{"compound": "Hf2V2C3", "space_group": "No. 12", "method": "MACE-MPA-0 (machine-learned potential)", "volume [Å³/atom]": 12}
{"compound": "HfNi4Zn2Ge", "space_group": "No. 123", "method": "vdW-DF3-opt1", "volume [Å³/atom]": 13}
{"compound": "Sn4HfS4Se6", "space_group": "No. 156", "method": "HSE06+D3", "volume [Å³/atom]": 25}
{"compound": "ZrRuCoGa", "space_group": "F-43m", "method": "optPBE-vdW", "volume [Å³/atom]": 15}
{"compound": "In2Ti2O7", "space_group": "No. 12", "system": "biaxial ε∥ = -2%, (001) plane", "method": "r2SCAN", "volume [Å³/atom]": 14}
{"compound": "K2SnAs2", "space_group": "Ibam", "system": "+1.6% uniaxial strain along [010]", "method": "r2SCAN", "volume [Å³/atom]": 34}
{"compound": "Cu7Cd", "space_group": "No. 225", "system": "at 10 gigapascals", "method": "PBEsol", "volume [Å³/atom]": 12}
{"compound": "Al5Sb3Te3", "space_group": "No. 25", "system": "biaxial ε∥ = +0.5%, (001) plane", "method": "r2SCAN", "volume [Å³/atom]": 31}
{"compound": "MgAlInSiO6", "space_group": "No. 146", "method": "HSE06", "volume [Å³/atom]": 10}
{"compound": "RuCo6Ag3", "space_group": "No. 156", "method": "HSE06", "remark": "doubtful", "volume [Å³/atom]": 14}
{"compound": "Pb3Cd3S2Se4", "space_group": "No. 164", "method": "PBEsol", "volume [Å³/atom]": 24}
{"compound": "Li2SnGeS4", "space_group": "Cm", "system": "-0.5% biaxial strain in the (100) plane", "method": "PET-OMat-S (machine-learned potential)", "volume [Å³/atom]": 22}
{"compound": "Sb4Se3", "space_group": "No. 166", "system": "biaxial ε∥ = +1.5%, (0001) plane", "method": "r2SCAN+D3(BJ)", "volume [Å³/atom]": 28}
{"compound": "Cs3MoO3H3", "space_group": "No. 146", "method": "PET-MAD-S 1.6+D3(BJ) (machine-learned potential)", "volume [Å³/atom]": 20}
{"compound": "Fe2Ni7", "space_group": "No. 189", "system": "biaxial ε∥ = +2.4%, (10-10) plane", "method": "EAM (force field)", "volume [Å³/atom]": 11}
{"compound": "tetragonal copper nitroprusside (FeCuC5N6O)", "method": "PET-OMat-S (machine-learned potential)", "volume [Å³/atom]": 20}